Crystal, Space group, Functional, Remark, Result
tetragonal Ag4 Ga3 La2 Mg1, P-4m2, r2SCAN meta-GGA, -, CIELAB lightness 79; colour parameter a* 0.00; b* (CIELAB color) 9; metric chroma C*_ab 9
monoclinic Ga1 Ni8 Sb2, C2/m, r2SCAN meta-GGA, -, CIELAB lightness 80; colour parameter a* 0.00; b* (CIELAB color) 9; metric chroma C*_ab 9
monoclinic Ga3 La2 Rh1, Cm, r2SCAN meta-GGA, -, elastic modulus c11 84.8 GPa; elastic modulus c12 61.1 GPa; elastic modulus c13 47.7 GPa; elastic modulus c22 130 GPa; elastic modulus c23 61.9 GPa; elastic modulus c33 112 GPa
orthorhombic Ba1 Gd1 Li1 S3, Cmcm, r2SCAN meta-GGA, -, average QTAIM atomic volume of Li 3.3 Å³; average QTAIM atomic volume of Ba 26.9 Å³; average QTAIM atomic volume of Gd 16.6 Å³; average QTAIM atomic volume of S 32.7 Å³
monoclinic Ag4 Cu1 Pd1, C2/m, r2SCAN meta-GGA, -, bulk modulus B_0 122 GPa
orthorhombic C4H6MnO6, P212121, r²SCAN+U+rVV10, -, Bader partial charge averaged over Mn sites 1.61 e; Bader partial charge averaged over H sites 0.36 e; Bader partial charge averaged over C sites 0.98 e; Bader partial charge averaged over O sites -1.28 e
rhombohedral Au3 Ba4, R-3m, r2SCAN meta-GGA, -, ε_2 at 0.5 eV excluding the intraband (Drude) term 67; ε_2 at 0.75 eV excluding the intraband (Drude) term 39; ε_2 at 1 eV excluding the intraband (Drude) term 24; ε_2 at 1.25 eV excluding the intraband (Drude) term 15; ε_2 at 1.5 eV excluding the intraband (Drude) term 9.9; ε_2 at 2 eV excluding the intraband (Drude) term 4.6
monoclinic O2 V1, P21/c, r²SCAN+U, -, elastic modulus c46 1.1 GPa
trigonal At2 Ge1, P-3m1, r²SCAN shifted to the HSE06 gap + SOC, -, refractive index n (λ → ∞) 3.43; high-frequency dielectric constant 11.8; optical constant n at 589 nm 4.26; long-wavelength Δn 0.396; Δn at 589 nm 0.763; direct optical absorption onset E_onset at 1 μm⁻¹ 1.32 eV
Rb5Au3O2, Pbam, r²SCAN+rVV10, -, heat of formation -0.79 eV per atom
orthorhombic Cu1 O4 Pt1 Rb2, Amm2, r2SCAN meta-GGA, -, abs(m_spin) on Pt (SOC) 0.34 Bohr magnetons
trigonal Al1 Co2 Si2, P-3m1, r2SCAN meta-GGA, -, bulk modulus B_0 197 GPa
monoclinic Ag2 K2 Pu1 Se4, C2/m, r²SCAN+rVV10 shifted to the HSE06 gap, -, index of refraction at 4° to the a-axis for a wavelength of 589 nm 2.41; RI at 589 nm (along b) 2.45; 589 nm index of refraction with vibration direction nearly normal to (001) 2.60
tetragonal O6 Ta1 Ti1 V1, P42nm, HSE06 hybrid DFT, -, computed E_g^dir 2.71 eV; computed band gap with SOC 2.67 eV
monoclinic Ge1 N1 Te1, Cm, r²SCAN+rVV10, -, m_e* along a 0.26 m₀; electron effective mass along b 0.27 m₀; electron effective mass perpendicular to the ab plane 5.6 m₀
tetragonal Al1 As2 Nb5, I4/mcm, r2SCAN meta-GGA, -, As 4p orbital occupancy per atom 3.5; band center ε_4p − E_F of occupied As states -4.67 eV
orthorhombic La2 O7 Sb1 Tl1, Imma, r²SCAN shifted to the HSE06 gap, -, direct optical absorption onset E_onset at 1 μm⁻¹ 3.85 eV; computed optical absorption onset relative to E_g 1.08 eV; direct optical absorption onset E_onset at 10 μm⁻¹ 4.35 eV; direct absorption coefficient at 589 nm 0.00 per μm; ideal solar cell efficiency for a 0.5 μm thick absorber with direct absorption only 0.2 %
cubic Ca1 Cu1 Ga1 Y1, F-43m, r2SCAN meta-GGA, -, heat of formation -0.35 eV per atom
rhombohedral Hf2 Mg2 Pt3, R-3m, r2SCAN meta-GGA, -, DOS(E_F) (with SOC) 0.31 per eV per atom; atomisation energy per atom including spin-orbit effects 5.37 eV per atom
tetragonal Ba2 Ga1 Pd3 Sn4, P-4m2, r2SCAN meta-GGA, -, Ga 4p orbital occupancy per atom 2.3; band center ε_4p − E_F of occupied Ga states -3.46 eV; Sn 5s orbital occupancy per atom 1.5; band center ε_5s − E_F of occupied Sn states -7.32 eV; Sn 5p orbital occupancy per atom 2.9; band center ε_5p − E_F of occupied Sn states -2.60 eV
tetragonal Au2 Mn1 Zn5, I4/mmm, r2SCAN meta-GGA, -, DOS(E_F) (with SOC) 0.29 per eV per atom
orthorhombic Ge1 Se8 V4, Imm2, r2SCAN meta-GGA, -, Ge 4s orbital occupancy per atom 1.4; band center ε_4s − E_F of occupied Ge states -9.65 eV; Ge 4p orbital occupancy per atom 2.1; V 3d orbital occupancy per atom 3.7; band center ε_3d − E_F of occupied V states -1.95 eV; Se 4p orbital occupancy per atom 4.5
AgPt2Se4, Fd-3m, r2SCAN meta-GGA, "metallic, and in good metals electrons carry most of the heat", Pugh's ductility index (B/G) 5.21; longitudinal speed of sound 3.45 km/s; transverse elastic wave velocity v_t 1.35 km/s; mean acoustic wave velocity 1.53 km/s; T_D 162 K; glass limit of κ_lat 0.43 W/mK
monoclinic Cr1 Cu1 O8 P2, P21/m, HSE06 hybrid DFT, -, computed E_g^dir 0.65 eV